{"compound": "zinc tin oxide ZnSn3O4", "space_group": "#25", "method": "MS-PBEl", "remark": "doubtful: it includes the strain energy of another functional's geometry", "E_form [eV per atom]": -1.1}
{"compound": "GeI2", "space_group": "#166", "method": "DFT-LDA", "E_form [eV per atom]": -0.7, "observed": "GeI2 (P-3m1): formation enthalpy = -88.002 kJ/mol (298 K)"}
{"compound": "Nb6IrNi intermetallic", "space_group": "#200", "method": "OFR2", "E_form [eV per atom]": -0.3}
{"compound": "VPd", "space_group": "P4/mmm", "method": "rMS-RPBEl", "E_form [eV per atom]": -0.3}
{"compound": "tungsten rhenium telluride WReTe4", "space_group": "#160", "method": "DFT-LDA", "E_form [eV per atom]": 0.1}
{"compound": "Ba3Y4O9", "space_group": "R3", "method": "GAM", "E_form [eV per atom]": -2.8}
{"compound": "SeTe5Zr3", "space_group": "#156", "method": "mBEEF", "remark": "doubtful: it includes the strain energy of another functional's geometry", "E_form [eV per atom]": -1.0}
{"compound": "ytterbium silver ruthenium silicide Yb2Ag3RuSi4", "space_group": "#21", "method": "optB88-vdW", "remark": "doubtful: it includes the strain energy of another functional's geometry", "E_form [eV per atom]": -0.4}
{"compound": "MgZn4Se2Te3", "space_group": "I-4m2", "method": "HSE", "E_form [eV per atom]": -0.8}
{"compound": "Ag3SbTe4", "space_group": "I-42m", "method": "GGA-PBEsol", "E_form [eV per atom]": 0.0}
{"compound": "CdMg4SSe4", "space_group": "Imm2", "method": "PET-OMAD-S (machine-learned potential)", "E_form [eV per atom]": -1.1}
{"compound": "B2BaO3S3Zr", "space_group": "#1", "method": "SCAN+rVV10", "E_form [eV per atom]": -2.3}
{"compound": "SiSnTe3", "space_group": "#162", "method": "r2SCAN+rVV10+SOC", "E_form [eV per atom]": -0.2}
{"compound": "silver indium gallium oxide Ag2InGaO4", "space_group": "#166", "system": "superlattice, 1/1 stacking", "method": "r2SCAN+D3(BJ)", "E_form [eV per atom]": -1.3}
{"compound": "lithium thorium tin selenide Li2ThSnSe4", "space_group": "#10", "method": "r2SCAN+SOC", "E_form [eV per atom]": -1.4}
{"compound": "CsAgLi2Sn2S4", "space_group": "Cm", "method": "GGA-PBEsol", "E_form [eV per atom]": -0.7}
{"compound": "Ge2SnTeS3", "space_group": "Cm", "method": "DFT-LDA", "remark": "doubtful: it includes the strain energy of another functional's geometry", "E_form [eV per atom]": -0.3}
{"compound": "Li4CaP2", "space_group": "R-3m", "method": "GAM", "remark": "doubtful: it includes the strain energy of another functional's geometry", "E_form [eV per atom]": -0.4}
{"compound": "LaAu2AgAl2", "space_group": "P-3m1", "method": "GGA-PBEsol", "E_form [eV per atom]": -0.6}
{"compound": "cesium gold zinc telluride CsAuZnTe2", "space_group": "#67", "method": "r²SCAN", "E_form [eV per atom]": -0.7}
{"compound": "Ag2MgSiS3Se", "space_group": "Cm", "method": "HSE", "E_form [eV per atom]": -0.7}
{"compound": "lutetium silver selenide LuAgSe2", "space_group": "#10", "method": "r²SCAN", "E_form [eV per atom]": -1.4}
{"compound": "barium gallium tantalum oxide Ba2GaTaO6", "space_group": "#225", "method": "mBEEF", "E_form [eV per atom]": -3.0}
{"compound": "ordered Ta0.5Nb1.5Ru", "space_group": "#38", "method": "MACE-MPA-0 (machine-learned potential)", "E_form [eV per atom]": -0.2}